| crystal | space group | case | theory | average lattice thermal conductivity at 300 K (r2SCAN+rVV10) [W/mK] | smallest eigenvalue of the κ_L tensor at 300 K (r2SCAN-BTE) [W/mK] | lattice thermal conductivity anisotropy ratio κ_max/κ_min at 300 K (BTE, r2SCAN) | average phonon linewidth-to-frequency ratio at 300 K from the Boltzmann transport equation with r2SCAN [%] | Wigner coherence term as a fraction of the total lattice thermal conductivity at 300 K (r2SCAN, Boltzmann transport) [%] |
|---|---|---|---|---|---|---|---|---|
| Be4Si2CN4 | I-4m2 | temperature: 300 | Boltzmann equation in r²SCAN+rVV10 | 34.5 | 13.71 | 3.28 | 0.82 | 1.49 |
| ZnAl2SnP4 | I-4 | temperature: 300 | Boltzmann equation in r²SCAN+rVV10 | 30.8 | 30.80 | 1.00 | 0.61 | 0.24 |
| Be5Se4S | I-4m2 | temperature: 300 | Boltzmann equation in r²SCAN+rVV10 | 63.7 | 39.62 | 1.91 | 0.23 | 0.26 |
| CdAl2GeN4 | Pmn21 | temperature: 300 | Boltzmann equation in r²SCAN+rVV10 | 52.8 | 46.12 | 1.25 | 0.42 | 0.26 |
| chalcopyrite MgSiAs2 | I-42d | temperature: 300 | Boltzmann equation in r²SCAN+rVV10 | 19.7 | 19.66 | 1.01 | 0.54 | 0.67 |